Computed values

* thermal ALD of CuAl2 on Al/Cu-terminated θ-CuAl2(101) from [Cu(iPr-amd)]2, then AlH3(N(CH3)3), doses: 10 Pa for 2 s then 100 Pa for 10 s, with 5 s purges, iPr-amd: N,N'-diisopropylacetamidinate: a mean-field microkinetic model on optB88-vdW//rev-vdW-DF2 (worse than guessing on published processes) (remark: this model missed its lab check; growth from the precursor alone may be false; the precursor already loosens a ligand as it lands; the model has no sink for the precursor's carbon, so any that stays limits growth; saturation is unsure, as dense layers rebuild the surface; the cycles deposit an excess of the co-reactant's metal, off the film's composition, with solid AlN favoured; the amount may depend on the film's assumed reach; the co-reactant alone keeps depositing its own metal) net Al deposition per ALD cycle at 100 °C 350 atoms/nm², net Cu deposition per ALD cycle at 100 °C 11 atoms/nm², net Al deposition per ALD cycle at 200 °C 66000 atoms/nm², net Cu deposition per ALD cycle at 200 °C 20 atoms/nm²
* thermal ALD of ZrAl3 on Al-terminated D023-ZrAl3(110) from Zr(N(CH3)2)3Cp, then AlI3, then H2, doses: 10 Pa for 2 s then 100 Pa for 10 s then 100 Pa for 10 s, with 5 s purges: a mean-field microkinetic model on RPBE//rev-vdW-DF2 (worse than guessing on published processes) (remark: this model missed its lab check; the model has no sink for the precursor's carbon, so any that stays limits growth; saturation is unsure, as dense layers rebuild the surface; etching; that may be false, as this functional puts deposition too far uphill; the amount may depend on the film's assumed reach) net Al deposition per ALD cycle at 300 °C -11 atoms/nm², net Zr deposition per ALD cycle at 300 °C -3.8 atoms/nm², net Al deposition per ALD cycle at 400 °C -11 atoms/nm², net Zr deposition per ALD cycle at 400 °C -3.8 atoms/nm²
* thermal ALD of NiAl on Al-terminated NiAl(100) from Ni(tmeda)Cl2, then Al(N(CH3)2)3, then H2, doses: 10 Pa for 2 s then 100 Pa for 10 s then 100 Pa for 10 s, with 5 s purges, tmeda: tetramethylethylenediamine: a mean-field microkinetic model on r²SCAN+rVV10//rev-vdW-DF2 (worse than guessing on published processes) (remark: this model missed its lab check; growth from the precursor alone may be false; the precursor already loosens a ligand as it lands; the model has no sink for the precursor's carbon, so any that stays limits growth; the precursor may be bound too weakly, as this method favours another spin; saturation is unsure, as dense layers rebuild the surface; growth, off the film's composition, with solid AlN favoured; the co-reactant alone keeps depositing its own metal) net Al deposition per ALD cycle at 300 °C 6.8 atoms/nm², net Ni deposition per ALD cycle at 300 °C 2.1 atoms/nm²
* thermal ALD of Al3Sc on Al/Sc-terminated Al3Sc(111) from Sc(MeCp)3, then Al(CH3)2Cl, then H2, doses: 10 Pa for 2 s then 100 Pa for 10 s then 100 Pa for 10 s, with 5 s purges: a mean-field microkinetic model on RPBE//rev-vdW-DF2 (worse than guessing on published processes) (remark: this model missed its lab check; growth from the precursor alone may be false; the precursor already loosens a ligand as it lands; the model has no sink for the precursor's carbon, so any that stays limits growth; no growth of Al3Sc, with solid C favoured; that may be false, as this functional puts deposition too far uphill; not yet steady) net Al deposition per ALD cycle at 200 °C -0.31 atoms/nm², net Sc deposition per ALD cycle at 200 °C -0.10 atoms/nm²
* thermal ALD of IrAl on Al/Ir-terminated IrAl(110) from IrCp(CO)2, then AlH3(N(CH3)3), doses: 10 Pa for 2 s then 100 Pa for 10 s, with 5 s purges: a mean-field microkinetic model on r²SCAN+rVV10//rev-vdW-DF2 (worse than guessing on published processes) (remark: this model missed its lab check; the model has no sink for the precursor's carbon, so any that stays limits growth; the cycles deposit an excess of the co-reactant's metal, with solid AlN favoured; the co-reactant alone keeps depositing its own metal) net Al deposition per ALD cycle at 200 °C 3.5 atoms/nm², net Ir deposition per ALD cycle at 200 °C 0.00 atoms/nm²
* thermal ALD of Ni2Al3 on Al-terminated Ni2Al3(10-11) from Ni(tmeda)Cl2, then Al(CH3)3, then H2, doses: 10 Pa for 2 s then 100 Pa for 10 s then 100 Pa for 10 s, with 5 s purges, tmeda: tetramethylethylenediamine: a mean-field microkinetic model on optB88-vdW//rev-vdW-DF2 (worse than guessing on published processes) (remark: this model missed its lab check; the precursor already loosens a ligand as it lands; the model has no sink for the precursor's carbon, so any that stays limits growth; no growth of Ni2Al3, with solid C favoured; that may be false, as this functional puts deposition too far uphill) net Al deposition per ALD cycle at 100 °C 0.00 atoms/nm², net Ni deposition per ALD cycle at 100 °C 0.016 atoms/nm²
* Co(CO)3(NO)/Al(C2H5)3 thermal ALD of CoAl (Co(CO)3(NO) dosed first) on Al/Co-terminated CoAl(110), doses: 10 Pa for 2 s then 100 Pa for 10 s, with 5 s purges: a mean-field microkinetic model on RPBE//rev-vdW-DF2 (worse than guessing on published processes) (remark: this model missed its lab check; growth from the precursor alone may be false; the model has no sink for the precursor's carbon, so any that stays limits growth; saturation is unsure, as dense layers rebuild the surface; self-limited growth, with solid C favoured) net Al deposition per ALD cycle at 400 °C 0.80 atoms/nm²
* thermal ALD of CuAl on Al/Cu-terminated η2-CuAl(001) (axes b < c < a) from Cu(hfac)(vtms), then Al(CH3)3, then H2, doses: 10 Pa for 2 s then 100 Pa for 10 s then 100 Pa for 10 s, with 5 s purges, hfac: hexafluoroacetylacetonate, vtms: vinyltrimethylsilane, SiC5H12: a mean-field microkinetic model on r²SCAN+rVV10//rev-vdW-DF2 (worse than guessing on published processes) (remark: this model missed its lab check; the precursor already loosens a ligand as it lands; the model has no sink for the precursor's carbon, so any that stays limits growth; saturation is unsure, as dense layers rebuild the surface; no growth of CuAl, with solid Al2O3 favoured; that may be false, as this functional puts deposition too far uphill; the co-reactant alone keeps depositing its own metal) net Al deposition per ALD cycle at 300 °C 0.77 atoms/nm², net Cu deposition per ALD cycle at 300 °C 0.0064 atoms/nm²